Calculated properties

CaYO(BO3) [Pnma], at 600 K | r2SCAN | phonon thermal conductivity (κph): 2.6 W/m-K | lattice thermal conductivity κ_pure of isotopically pure material: 2.7 W/m-K | lattice thermal conductivity κL for 100 nm grains: 2.3 W/m-K | phonon thermal diffusivity: 0.92 mm²/s | CV: 2.85 MJ/(m³ K) | anharmonic phonon linewidth as a percentage of phonon frequency (weighted by heat capacity): 3.8
MgInMoO4 [Imma] | r²SCAN+U and HSE06 | vibrational frequency with the highest IR intensity: 396 1/cm | integrated IR intensity (strongest peak): 934 km/mol | summed IR intensity ΣI_IR: 4229 km/mol | highest polar LO phonon frequency: 654 1/cm
Ba2FeTaO6 [Fm-3m] | r²SCAN+U and HSE06 | ion-clamped dielectric constant: 4.83 | ionic permittivity: 42.7 | real part of the refractive index: 2.20 | optical anisotropy Δn: 0.000 | below-gap reflectance: 0.140 | electronic contribution to the polarizability: 17.9 Å³ per formula unit
Hg2Mo2O7 [P-1] | r2SCAN | vibrational free energy at 50 K: 63 meV per atom | vibrational free energy at 100 K: 60 meV per atom | vibrational free energy at 200 K: 45 meV per atom | vibrational free energy at 298 K: 23 meV per atom | vibrational free energy at 600 K: -83 meV per atom | vibrational free energy at 1000 K: -277 meV per atom
Co2Pd2AsP [P4mm] | r2SCAN | unscreened plasma frequency: 2.5 eV | Fermi-surface rms of the electron group velocity: 0.40 ×10⁶ m/s | electronic density of states N(EF) for both spin directions: 0.21 per eV per atom | electron-phonon coupling strength: 0.16 | transport EPC parameter: 0.17 | phonon energy at which the cumulative transport electron-phonon coupling reaches half its total: 14 meV
AgAuTe [C2/m] | HSE06+SOC | intrinsic thermopower along the most conductive direction at 300 K: 9 μV K⁻¹ | intrinsic thermopower along the most conductive direction at 600 K: 16 μV K⁻¹ | intrinsic thermopower along the most conductive direction at 900 K: 20 μV K⁻¹ | intrinsic Seebeck coefficient along the second most conductive axis at 300 K: 4 μV K⁻¹ | intrinsic Seebeck coefficient along the second most conductive axis at 600 K: 10 μV K⁻¹ | intrinsic Seebeck coefficient along the second most conductive axis at 900 K: 21 μV K⁻¹
Tb7RhBr12 [R-3] | r²SCAN+rVV10 (remark: has imaginary modes; may be too low, without LO-TO splitting) | phonon cutoff frequency: 227 1/cm
KZnSb [P-6m2] | r2SCAN | NLO coefficient d_powder: 112 pm/V | maximum second-order NLO coefficient d for co-polarized fundamental and SH waves: 163 pm/V | Miller coefficient: 0.202 pm/V
MgRuIrO6 [P-31c], at 300 K | r2SCAN | phonon frequency below which 50% of the heat is carried: 69 1/cm | phonon frequency below which 90% of the heat is carried: 153 1/cm
NaLiS [P4/nmm] | r2SCAN (remark: without LO-TO splitting) | highest Γ-point phonon frequency: 450 1/cm
Ba8PtSi2O14 [C2/m], electron carriers | r²SCAN+SOC | thermopower S with 1e+18 carriers/cm³ at 900 K: -732 μV K⁻¹ | thermopower S with 1e+19 carriers/cm³ at 900 K: -533 μV K⁻¹ | thermopower S with 1e+20 carriers/cm³ at 900 K: -334 μV K⁻¹ | thermopower S with 1e+21 carriers/cm³ at 900 K: -119 μV K⁻¹
germanium(II) telluride (GeTe) [Pnma] | r2SCAN | temperature coefficient of the valence band edge at 300 K (fixed lattice): 0.01 meV/K | VBM ZPR (fixed lattice): 4 meV | fixed-lattice ΔE_VBM(300 K): 6 meV
SrRhSbO6 [P312] | r2SCAN (remark: has imaginary modes; without LO-TO splitting) | highest Γ-point phonon frequency: 654 1/cm
kesterite copper magnesium tin selenide, electron carriers | r²SCAN+SOC (remark: The undoped crystal's own electrons and holes change the coefficient by 10 μV/K or more up to 10¹⁸ per cm³ at 600 K and up to 10¹⁹ at 900 K, and the second set's often at heavier doping and lower temperature too. Those values hang on the gap, and on giving electrons and holes the same relaxation time. r2SCAN usually makes a gap too narrow. HSE06 gives these bands a gap of 0.93 eV) | (PF/τ)_max (300 K): 3.9 ×10¹⁰ W/(m K² s) | (PF/τ)_max (600 K): 13 ×10¹⁰ W/(m K² s) | (PF/τ)_max (900 K): 23 ×10¹⁰ W/(m K² s)
Ca2WO5 [C2] | r2SCAN (remark: signs depend on the cell's orientation) | r22^el: -0.81 pm/V | r61^el: 0.51 pm/V | r32^el: 0.48 pm/V | r43^el: 0.51 pm/V | r12^el: 0.47 pm/V | r52^el: -0.05 pm/V
ZnBeS2 [I-42d], holes | r²SCAN+SOC | thermopower S with 1e+18 carriers/cm³ at 900 K: 746 μV K⁻¹ | thermopower S with 1e+19 carriers/cm³ at 900 K: 548 μV K⁻¹ | thermopower S with 1e+20 carriers/cm³ at 900 K: 352 μV K⁻¹ | thermopower S with 1e+21 carriers/cm³ at 900 K: 169 μV K⁻¹
InCrF4 [C2/c] | r²SCAN+U | phonon cutoff frequency: 621 1/cm | frequency of the uppermost LO branch as q → 0: 612 1/cm | average phonon frequency: 259 1/cm | equivalent Debye temperature for the first phonon frequency moment: 497 K | widest gap in the phonon density of states: 0 1/cm | ZPE: 48.2 meV per atom
SmBi2O4Cl [P4/mmm] | r2SCAN | static dielectric constant κ: 27.3
Ba2MgAsP [Cmc21], holes | r²SCAN+SOC | thermopower S with 1e+18 carriers/cm³ at 300 K: 463 μV K⁻¹ | thermopower S with 1e+19 carriers/cm³ at 300 K: 272 μV K⁻¹ | thermopower S with 1e+20 carriers/cm³ at 300 K: 125 μV K⁻¹ | thermopower S with 1e+21 carriers/cm³ at 300 K: 60 μV K⁻¹
BaCa2P2 [P-3m1], at 300 K | r²SCAN+rVV10 | lattice thermal conductivity along the a axis: 4.6 W/m-K | b-axis lattice thermal conductivity: 4.6 W/m-K | c-axis lattice thermal conductivity: 3.5 W/m-K
BaGaH5 [P21] | r2SCAN | constant-volume specific heat (Cv, 298 K): 0.446 kJ/(kg K)
SnW2O8 [P2/c] | r2SCAN | Sn RMS displacement per axis at 0 K: 0.031 Å | W RMS displacement per axis at 0 K: 0.027 Å | O RMS displacement per axis at 0 K: 0.054 Å
calcium titanosilicate (CaTiSiO5) [C2/c], electron carriers | HSE06+SOC | thermopower S with 1e+18 carriers/cm³ at 600 K: -765 μV K⁻¹ | thermopower S with 1e+19 carriers/cm³ at 600 K: -567 μV K⁻¹ | thermopower S with 1e+20 carriers/cm³ at 600 K: -371 μV K⁻¹ | thermopower S with 1e+21 carriers/cm³ at 600 K: -191 μV K⁻¹
TaMoN [P4/nmm] | r2SCAN (remark: without LO-TO splitting) | highest Γ-point phonon frequency: 601 1/cm
Ba5Ho8Mn4O21 [I4/m] | r²SCAN+U | root mean square atomic displacement (O, ∥ c, 298 K): 0.085 Å | O RMS displacement ⊥ c at 298 K: 0.087 Å
K3(CO3)F [R-3c], electrons | HSE06+SOC | (PF/τ)_max (300 K): 3.2 ×10¹⁰ W/(m K² s) | (PF/τ)_max (600 K): 8.9 ×10¹⁰ W/(m K² s) | (PF/τ)_max (900 K): 16 ×10¹⁰ W/(m K² s)
Ga2Ge2O7 [P21/c] | r2SCAN | atomic volume: 11.9 Å³/atom
Ba2ZrTiN4 [P4mm] | r2SCAN | Fröhlich polaron constant α of conduction electrons: 1.25 | electron-polaron binding energy Eb: 66 meV | conduction-band polaron mass: 0.53 mₑ | valence-band Fröhlich constant: 1.77 | binding energy E_pol of a hole polaron: 95 meV | polaron-renormalized hole effective mass: 1.3 mₑ
SrBiO2I [Cmcm] | r2SCAN | calculated band-gap energy: 3.34 eV
YPt4In4 [P63/mmc] | r2SCAN (remark: without LO-TO splitting) | highest Γ-point phonon frequency: 178 1/cm
NiPtF6 [P-31c] | r²SCAN+U | Ni RMS displacement per axis at 0 K: 0.040 Å | Pt RMS displacement per axis at 0 K: 0.028 Å | F RMS displacement per axis at 0 K: 0.059 Å
CaZnAs [C2/m], electron carriers | r²SCAN+SOC (remark: The undoped crystal's own electrons and holes change the coefficient by 10 μV/K or more up to 10¹⁸ per cm³ at 600 K and up to 10¹⁹ at 900 K, and the second set's often at heavier doping and lower temperature too. Those values hang on the gap, and on giving electrons and holes the same relaxation time. r2SCAN usually makes a gap too narrow. HSE06 gives these bands a gap of 0.77 eV) | max. power factor/τ (Seebeck magnitude ≥ 100 μV/K, T = 300 K): 4.5 ×10¹⁰ W/(m K² s)